Simulation summary

Ru4ZnGa5 (P4/mmm) by HSE06 (remark: doubtful) => Debye temperature from elastic wave velocities 405.5 K
Ta3NbO5 (Cm), on the lattice of Ta3NbN5 by OFR2 => density of states within about 0.2 eV of the Fermi energy 0.333 states/eV per atom
Pt3S4 (C2/m) by SCAN+rVV10 => density of states within about 0.2 eV of the Fermi energy 0.361 states/eV per atom
PbSn2S3 (P-3m1) by vdW-DF2 (remark: without LO-TO splitting) => top zone-centre optical mode 220 cm-1
PtSi2O4 (P21/c) by r²SCAN+rVV10 => smallest first-neighbour distance of oxygen 1.755 angstrom, longest O bond length in the first coordination shell 2.193 angstrom
bismuth telluride (P-3m1) by r²SCAN+D3(BJ) => electron effective mass m* 0.14 m_e; vs experiment: Bi2Te3 (tetradymite, R-3m): electron mass = 0.58 m_e (density-of-states)
Mg2CdZn2Se5 (I-4m2), +3.6% uniaxial strain along [100] by PBEsol => electron effective mass m* 0.12 m_e
HgSbSe2I (C2/m) by PBEsol => ΔEf -0.3 eV atom⁻¹
LiNaSO4 (I-4) by PBEsol (remark: without LO-TO splitting) => top zone-centre optical mode 1072 cm-1
Ti2Ir3CuSi4 (P-4m2) by HSEsol => density of states within about 0.2 eV of the Fermi energy 0.426 states/eV per atom
NaHgF3 (R3c) by PBEsol => elastic constant C33 46.11 GPa, elastic constant C44 16.69 GPa, polycrystalline Poisson's ratio ν (Hill average) 0.358, longitudinal wave velocity of the polycrystalline aggregate 3.233 km/s, S-wave velocity of the polycrystalline material 1.521 km/s, Debye temperature from elastic wave velocities 206.5 K
Ta2C (Pnma) by PBEsol => reflectivity R(λ = 589 nm) 48.46 %, n at 589 nm 3.505, 589 nm extinction coefficient 2.628, n at 193 nm 2.130, 193 nm extinction coefficient 2.085
CaNaAuGeS4 (C2), -4.5% biaxial strain in the (010) plane, other dimensions held by sX-LDA => calculated lowest direct band-gap energy E_dir 2.283 eV
Ge6Si3C (R3m), -1.2% biaxial strain in the (0001) plane by GFN1-xTB (tight binding) => density of states within about 0.2 eV of the Fermi energy 0.108 states/eV per atom
BaAs2O6 (C2/c), +0.75% uniaxial strain along [001] by HSE06 => longest O bond length in the first coordination shell 1.883 angstrom, average transverse strain -0.288 %
Ru3ZnGe2 (P4/mmm), at 9 GPa by SOGGA11 => calculated bandgap energy 0.0 eV
Ge5MgSe4Te2 (Pmm2) by PBEsol => density of states within about 0.4 eV of the Fermi energy 0.342 states/eV per atom
ZrTi2Pd5 (I4/mmm) by r²SCAN+D3(BJ) => ΔEf -0.7 eV atom⁻¹
Sc2InGaN4 (Pm) by WC (remark: doubtful: it includes the strain energy of another functional's geometry) => relative energy vs. Amm2 ordering -16.75 meV per atom
V5Fe (Cmmm) by r²SCAN => volume per atom 13 Å3/atom
Mn2PtAl3 (Pmmm), spins parallel by PBEsol => net spin moment 0.5 μB/atom
C6H6N2OTe2 (P21) by HSE06+D3(BJ) (remark: doubtful: it includes the strain energy of another functional's geometry) => ΔEf 0.1 eV atom⁻¹
Pt7NiGe4 (C2/m) by PBEsol => density ρ 15.98 g/cm^3, mean nearest-neighbour distance 2.523 angstrom, lattice parameter a 12.10 angstrom, lattice constant b 3.627 angstrom, c-axis length 9.677 angstrom, conventional-cell β 123.0 °
beta-silver bismuth selenide by PBEsol => reflectivity R(λ = 589 nm) 68.96 %, n at 589 nm 5.922, 589 nm extinction coefficient 5.330, n at 193 nm 1.127, 193 nm extinction coefficient 1.426, onset of the high-absorption region (α ≥ 10/μm) 1.247 eV